Computed values

According to rev-vdW-DF2, the reaction Zr(CH3O)(MeCp)2(CH3)* → Zr(CH3O)(MeCp)2* + CH3* on Si-terminated ZrSi2(021) (axes c < a < b) (remark: this method missed its lab check; only an estimate, as no saddle converged) has an E$_a$ from the adsorbed reactant of 0.29 eV and a transition-state energy relative to the gas-phase reactant of -1.13 eV.

According to r2SCAN+rVV10//rev-vdW-DF2, the elementary step Si$_3$H$_8$* → SiH$_3$SiH$_2$SiH$_2$* + H* on NbSi$_2$(10$\bar{1}$2) (Si termination) with CH$_3$ pre-adsorbed at 7.8 per nm² (surface cell area 1.53 nm²) (remark: the same calculation in rev-vdW-DF2 missed its lab check on clean surfaces' barriers; the surface itself rearranges; it may split as it lands; may include a further rebuilding of the surface; getting through the layer probably has a higher barrier; the top lies below the separated reactants or products) has an E$_a$ from the adsorbed reactant of -0.01 eV.

According to r2SCAN+rVV10//rev-vdW-DF2, the SiH$_3$Cl* → SiH$_2$Cl* + H* step on Si-terminated t-MoSi$_2$(112) at a CO precoverage of 9.7 nm⁻² (surface cell area 1.24 nm²) (remark: the same calculation in rev-vdW-DF2 missed its lab check on clean surfaces' barriers; the surface itself rearranges; the layer rearranges into a lower form than its reference; an adsorbed state may be short-lived; the layer has a lower arrangement that the search missed; counts from the reactant's rearranged layer; the top may be too high, as its layer is in a higher form than the reactant's; may include a further rebuilding of the surface; the top lies below the separated reactants or products) has an E$_a$ from the adsorbed reactant of 1.19 eV.

At the optB88-vdW//rev-vdW-DF2 level, the reaction Ru(tmm)(CO)3* → Ru(tmm)(CO)2* + CO* on Al-terminated RuAl(100) precovered with 6.2 CH3 per nm² (1.61 nm² cell, tmm: trimethylenemethane) (remark: the same calculation in rev-vdW-DF2 missed its lab check on clean surfaces' barriers; DFT didn't follow the whole path) shows an E$_a$ from the adsorbed reactant of 1.54 eV, a transition-state energy relative to the gas-phase reactant of 0.71 eV and a change in apparent activation energy relative to the clean surface, both measured from the gas phase of 1.96 eV.